DFT results

Sc2Cu3 [Cmce] | r2SCAN | E$_{form}$ -0.19 eV per atom
SrGaSi [P-6m2] | r2SCAN | E$_{form}$ -0.55 eV per atom
monoclinic Sn$_{2}$UNa$_{3}$Se$_{6}$ [C2/m] | r2SCAN+rVV10 | E$_{form}$ -1.11 eV per atom
orthorhombic Ga$_{4}$Au$_{4}$Mg$_{3}$ [Immm] | r2SCAN | E$_{form}$ -0.37 eV per atom
Y3InSe2 [Immm] | r2SCAN+rVV10 | E$_{form}$ -1.57 eV per atom
TaRh3Zn2 [Cmmm] | r2SCAN | E$_{form}$ -0.64 eV per atom
monoclinic KRhS$_{2}$O$_{8}$ [C2/m] | r2SCAN | E$_{form}$ -1.49 eV per atom
monoclinic Rb$_{2}$CsSbBr$_{6}$ [P2$_{1}$/c] | r2SCAN+rVV10 | E$_{form}$ -1.48 eV per atom
hexagonal Zn$_{2}$AuCa$_{2}$P$_{3}$ [P6$_{3}$/mmc] | r2SCAN | E$_{form}$ -0.89 eV per atom
tetragonal CuTlK$_{2}$Cl$_{5}$ [P4/mmm] | r2SCAN+U+rVV10 | E$_{form}$ -1.48 eV per atom
hexagonal AlNi$_{2}$Y [P6$_{3}$/mmc] | r2SCAN | E$_{form}$ -0.56 eV per atom
Tl2HgI2Br2 [Ama2] | r2SCAN+rVV10 | E$_{form}$ -0.68 eV per atom
tetragonal SnAl$_{2}$Pt$_{9}$ [P4/mmm] | r2SCAN | E$_{form}$ -0.62 eV per atom
monoclinic AcTlI$_{4}$ [C2/m] | r2SCAN+rVV10 | E$_{form}$ -1.38 eV per atom
monoclinic Pt$_{3}$P$_{2}$ [C2/c] | r2SCAN | E$_{form}$ -0.45 eV per atom
monoclinic UMn$_{2}$Na$_{2}$Se$_{6}$ [C2/m] | r2SCAN+rVV10 | E$_{form}$ -1.17 eV per atom
tetragonal Sn$_{4}$Ga$_{3}$AuSr$_{2}$ [P-4m2] | r2SCAN | E$_{form}$ -0.39 eV per atom
Sc7IrBr12 [R-3] | r2SCAN+rVV10 | E$_{form}$ -1.74 eV per atom
monoclinic Zn$_{2}$RhBa$_{6}$ [P2$_{1}$/c] | r2SCAN | E$_{form}$ -0.16 eV per atom
monoclinic V$_{2}$Cu$_{2}$O$_{7}$ [C2/c] | r2SCAN | E$_{form}$ -1.83 eV per atom
trigonal Cd$_{2}$OS [P3m1] | r2SCAN | E$_{form}$ -0.89 eV per atom
NaCo2TeO6 [R3] | r2SCAN+U | E$_{form}$ -1.38 eV per atom
trigonal RuTiCoO$_{6}$ [P-31c] | r2SCAN+U | E$_{form}$ -1.79 eV per atom
monoclinic Au$_{6}$Ag$_{2}$Mg [C2/m] | r2SCAN | E$_{form}$ -0.15 eV per atom
tetragonal PtPd$_{4}$Sr$_{2}$Sb$_{3}$ [P-4m2] | r2SCAN | E$_{form}$ -0.75 eV per atom
orthorhombic AlNiLa [Pnma] | r2SCAN | E$_{form}$ -0.50 eV per atom
monoclinic Sc$_{6}$C$_{3}$S$_{2}$ [C2/m] | r2SCAN | E$_{form}$ -1.30 eV per atom
orthorhombic InZn$_{5}$Ba$_{6}$ [Cmmm] | r2SCAN | E$_{form}$ -0.22 eV per atom
KAlVBr6 [P-31c] | r2SCAN+U+rVV10 | E$_{form}$ -1.38 eV per atom
monoclinic Mg$_{7}$Sr$_{3}$Ge$_{4}$ [C2/m] | r2SCAN | E$_{form}$ -0.44 eV per atom
Fr2HoAgBr6 [Fm-3m] | r2SCAN+rVV10 | E$_{form}$ -1.81 eV per atom
rhombohedral CuCo$_{3}$ [R-3m] | r2SCAN | E$_{form}$ 0.07 eV per atom